First-principles data

LiEuH3 (Pm-3m), Na substituting for Li, 1 in 7 | HSE03 | N(E) within ~0.4 eV of EF: 0.004 states/eV per atom | total magnetic moment per cell: 49 Bohr magnetons | highest spin moment of any atom: 6.882 Bohr magnetons
Ti3Cu4 (I4/mmm), Mg substituting for Ti (10-fold site), 1 in 15 | r2SCAN+rVV10 | N(E) within ~0.4 eV of EF: 0.495 states/eV per atom | spin polarization near EF: 2.54 % | total magnetic moment per cell: 0.970 Bohr magnetons | highest spin moment of any atom: 0.207 Bohr magnetons
Zn5AuNi6 (P2/m, No. 10) | DFT (LDA) | N(E) within ~0.4 eV of EF: 0.446 states/eV per atom
Nb3Se4 (P6_3/m, No. 176), Si on the Nb site, 1/12 substitution | DFT-HSE06 | N(E) within ~0.4 eV of EF: 0.240 states/eV per atom
La2RuPd (Fm-3m), neutral Pd-on-La antisite, 32-atom cell | WC | N(E) within ~0.4 eV of EF: 0.669 states/eV per atom
Mo2TaSi6 (C222, No. 21) | vdW-DF3-opt2 | N(E) within ~0.4 eV of EF: 0.271 states/eV per atom
IrHf6Sb2 (P31m, No. 157), neutral Hf vacancy (13-fold site), 27 atoms/cell | r2SCAN+D3(BJ) | N(E) within ~0.4 eV of EF: 0.704 states/eV per atom
Ni4ScMg3 (P4/mmm, No. 123), neutral Ni vacancy (next to 8 Mg and 6 Ni), 32 atoms/cell | MS-B86bl (remark: doubtful: the average over energy may be far from the value at the Fermi level itself, and can even change the other way) | N(E) within ~0.4 eV of EF: 0.533 states/eV per atom